Calculated properties

Task: estimate the MACE-MPA-0 (machine-learned potential) result for Ca4Cd3CuO8 [I4/mmm, tetragonal] (remark: doubtful: the cell and its end members may not have kept one structure).
Answer: energy of mixing from CaCuO2 and CaCdO2 in the P4/mmm structure 5.455 meV/atom